Computed values

Compound; Space group; System; Method; Mean nearest-neighbour (NN) spacing [angstrom]; Film thickness t from the outermost nuclear positions [angstrom]; Shortest interatomic distance d_min [angstrom]
ZrTi4Ir (100) surface; C2/m, #12; 8.1 Å thick; r2SCAN meta-GGA; 2.458; 6.832; 2.104
IrZn8 (100) surface; I4/mmm, #139; 4.1 Å thick; r2SCAN meta-GGA; 2.632; 2.729; 2.592
RuIr2Co2; R-3m; (10-11) surface, 9.1 Å film; r2SCAN meta-GGA; 2.515; 8.141; 2.442
potassium azide (10-10) surface; R-3m, #166; 10.7 Å thick; HSE06 hybrid DFT; 1.555; 9.896; 1.158